Calculated properties

Calculations on aluminium nitride (-2.4% uniaxial strain along [11-20]) with PBEsol yield a mean strain normal to the load axis of 0.592 %.
With PBEsol, we obtain for Al$_{11}$W$_2$Ti$_3$ (P4mm) (-1.6% uniaxial strain along [110]) a mean strain normal to the load axis of 0.261 %.
With PBE, we obtain for Co$_7$AgO$_8$ (R$\bar{3}$m) (-1.5% uniaxial strain along [0001]) a mean strain normal to the load axis of 0.740 %.
Calculations on chalcopyrite BeSiN2 (I-42d) (+1.6% uniaxial strain along [001]) with PBEsol yield a mean strain normal to the load axis of -0.476 %.
With PBEsol, we obtain for AlGaSc$_2$S$_6$ (R3) (-2% uniaxial strain along [0001]) a mean strain normal to the load axis of 0.564 %.
Calculations on NbLiS$_3$ (R$\bar{3}$) (-1.5% uniaxial strain along [1-100]) with PBEsol yield a mean strain normal to the load axis of 0.417 %.
Calculations on alpha-Zr (P63/mmc) (+0.5% uniaxial strain along [0001]) with PBE yield a mean strain normal to the load axis of -0.164 %.
With rev-vdW-DF2, we obtain for Mo$_3$W$_2$NbS$_6$Se$_6$ (P$\bar{6}$2m) (+3% uniaxial strain along [0001]) a mean strain normal to the load axis of -0.120 %.
With PBE, we obtain for SrHfZn2 (P4/mmm) (+1% uniaxial strain along [001]) a mean strain normal to the load axis of -0.363 %.
Calculations on Mn$_2$LaSi$_2$ (I4/mmm) (+4.5% uniaxial strain along [110]) with PBE yield a mean strain normal to the load axis of -1.099 %.
With r2SCAN, we obtain for TiZrBa$_2$O$_6$ (P4/mmm) (-1% uniaxial strain along [001]) a mean strain normal to the load axis of 0.235 %.
Calculations on alpha-quartz-type aluminium orthophosphate (-1.5% uniaxial strain along [11-20]) with PBEsol yield a mean strain normal to the load axis of 0.200 %.